First-principles data

At the PBEsol level, Zr(Al) in AlN (aluminum nitride) (charge state -1, 2 unpaired electrons) (remark: from a small supercell, whose images affect the defect strongly) shows a Zr–N interatomic distance (3 closest N neighbours) of 2.10 angstrom, a stretching force constant between zirconium and each of its 3 nearest nitrogen atoms of 12.7 eV/Å², a Zr–N distance (4th nearest N atom) of 2.32 angstrom and a spring constant along the line from zirconium to the 4th closest nitrogen atom of 5.4 eV/Å².